Calculated properties

## Mo2TiTe6 [R-3]
r2SCAN+rVV10 results
remark: without LO-TO splitting
maximum zone-center phonon frequency (no LO-TO splitting): 303 cm-1

## LaMnAs [P4/nmm]
vdW-DF-C09 results
volume: 20 Å^3/atom

## Hf2ZrNbN4 [Pmmm]
SevenNet-l3i5 (machine-learned potential) results
enthalpy of formation: -1.6 eV per atom

## Mg2CdZnO4 [Cm]
HISS results
theoretical direct band gap: 3.825 eV

## Cs4PdPtH4 [Cmmm]
DD-PBE0 results
theoretical electronic band gap: 2.5 eV

## Ba2SiF8 [C2/m]
r2SCAN meta-GGA results
average electron effective mass: 0.60 m0

## Bi2VSbO8 [I-4]
r2SCAN meta-GGA results
min. optical phonon freq. at Γ (imag. as negative): 60.07 cm-1
mean electronic dielectric constant ε∞: 5.899
direction-averaged n(0): 2.429
double refraction (ne − no): -0.100

## Sr2GeI6 [R-3m]
optB88-vdW results
bulk modulus B0: 18 GPa

## LuMo5 [P4/mmm], -0.5% uniaxial strain along [100]
HSE06 hybrid DFT results
volume: 17 Å^3/atom

## WMoRu2 [P4/mmm]
DFT (PBEsol) results
remark: doubtful
theoretical density: 13.84 g cm⁻³

## BaZrO3 [I4/mcm]
r2SCAN+D3(BJ)-ATM results
enthalpy of formation: -3.6 eV per atom
experimental value: BaZrO3 (Pm-3m): formation enthalpy -1779.4 kJ/mol

## CuSc2O [R3m], +1.5% biaxial strain in the (0001) plane
SevenNet-0 (machine-learned potential) results
remark: without LO-TO splitting
maximum zone-center phonon frequency (no LO-TO splitting): 349 cm-1